Calculated properties

Q: What does vdW-DF3-opt2 give for In6Al2Sb5PAs2 (Imm2) (remark: doubtful: it includes the strain energy of another functional's geometry)?
A: The ΔH_mix relative to In3AlP3As (Amm2) and In3AlSb3As (Amm2) is 18.95 meV atom⁻¹.